PBEsol on r2SCAN geometries run on ZrC (Fm-3m), Mn at an interstitial site (remark: not checked against measurements) finished: dissolution energy of Mn, referenced to bulk Mn = 5.80 eV
RPBE on r2SCAN geometries run on Ti2N (P42/mnm), Ca on Ti's site, rich limits set by the pure elements or spontaneous vacancies, ignoring other compounds (remark: not checked against measurements) finished: Ca impurity formation energy in the Ti-rich limit, referenced to bulk Ca = 2.95 eV, Ca impurity formation energy in the N-rich limit, referenced to bulk Ca = 1.18 eV
r2SCAN run on Ti5Si3 (P6_3/mcm), Rh at an interstitial site (remark: not checked against measurements) finished: dissolution energy of Rh, referenced to bulk Rh = 0.26 eV
r2SCAN run on MoN (Pnma), B at an interstitial site, minimum-energy B_N kick-out configuration, B adjacent to 1 N, N host atoms displaced from lattice sites, B delivered from B2H6 with release of H2 (remark: not checked against measurements; the defect's cell may have distorted, which slightly raises its energy) finished: dissolution energy neglecting zero-point vibrations = 3.51 eV, ZPE-corrected solution energy = 3.20 eV